Simulation summary

We ran r²SCAN+rVV10 with HSE06 band edges on interstitial As in In2AlAs3 in I-4m2 (in the growth that favours it most) and found that its formation energy for EF in the middle of the band gap is 2.82 eV.